{"formula": "zinc-blende SiGe", "case": "point defect Mnᵢ, ordered alloy, lowest-energy configuration for each charge state", "xc": "r2SCAN", "remark": "not checked against measurements", "(2+/+) defect level above the top of the valence band [eV]": 0.05, "shift per unit pressure of the (+2/+1) defect level measured from the valence band edge, E_T − E_V [meV/GPa]": -24, "pressure coefficient of the depth of the (+2/+1) charge transition level below the conduction band edge [meV/GPa]": 6}